With DFT-HSE06, we obtain for a (11-20) film of RbNaTlBi (about 11 Å thick (on the ordered crystal's own axes), with Li for the outermost Na) a valence band maximum below the vacuum level of 3.25 eV.
With DFT (LDA), we obtain for an ultrathin sheet of S1 Se1 W1 (#6) (1 layer) a valence band maximum below the vacuum level of 5.84 eV.
Calculations on the (100) surface of MgAg2GeSe4 (I-4) (8.9 Å film) with DFT (LDA) yield a valence band maximum below the vacuum level of 5.87 eV.
Calculations on the (101) surface of Rb2TeO2F4 (I4/m) (10.2 Å film) with r2SCAN+D4 yield a valence band maximum below the vacuum level of 6.63 eV.
Calculations on a sheet of RuI3 (P-31m) (1 layer) with rVV10 yield a valence band maximum below the vacuum level of 5.40 eV.
Calculations on the (010) surface of BiAsS3 (Pnma) (5.7 Å film) with DFT-r2SCAN yield a valence band maximum below the vacuum level of 5.76 eV.
With DFT-PBEsol, we obtain for the (11-20) surface of K2Pb2AsSb (P3m1) (8.8 Å film) a valence band maximum below the vacuum level of 2.43 eV.
Calculations on the (111) surface of Cs2PoI6 (Fm-3m) (20.3 Å film) with DFT-HSE06 yield a valence band maximum below the vacuum level of 6.46 eV.
Calculations on an ultrathin sheet of Br1 H1 S1 Zr1 (#160) (2 layers) with DFT (LDA) (remark: doubtful) yield a valence band maximum below the vacuum level of 6.84 eV.
With r2SCAN+rVV10, we obtain for an ultrathin sheet of molybdenum ditelluride (MoTe2) (#187) (2 layers) a valence band maximum below the vacuum level of 5.08 eV. When MoTe2 (P63/mmc) is measured, the ionisation energy is 4.9 eV ((0001) face, photoemission).
Calculations on the (111) surface of Rb2PdF6 (Fm-3m) (4.9 Å film) with rev-vdW-DF2 yield a valence band maximum below the vacuum level of 6.85 eV.
With HSE12, we obtain for the (11-20) surface of Cd3ZnSTe3 (R3m) (6.6 Å film) a valence band maximum below the vacuum level of 6.05 eV.
With PBEsol+D3, we obtain for B1 In1 P2(11-20) (#156) (9.0 Å film) a valence band maximum below the vacuum level of 4.77 eV.
With BLYP, we obtain for a (010)-oriented film of Ag2 F4 Pd1 (about 9 Å thick (on the ordered crystal's own axes), with H for the outermost F) a valence band maximum below the vacuum level of 5.59 eV.
Calculations on the (100) surface of Rh2O3 (Pbcn) (7.2 Å film) with rev-vdW-DF2 yield a valence band maximum below the vacuum level of 4.92 eV.
With HISS+SOC, we obtain for K1 Lu1 O2(11-20) (#194) (6.7 Å film) a valence band maximum below the vacuum level of 4.45 eV.